Calculated properties

Formula & Symmetry & Method & Result \\
\hline
Ga2SiTe & I-42d & r2SCANh & calculated band gap 1.51 eV \\
TlLuS2 & R-3m & DFT (r2SCAN) & net moment 0.00 μB/atom \\